compound	symmetry	method	result
lithium lanthanum beryllium silicide (LiLaBeSi)	R3m	r2SCAN	calculated band gap 0.00 eV
potassium sodium selenide (KNaSe3)	Cmc2_1	r2SCAN+rVV10	formation energy per atom -0.86 eV per atom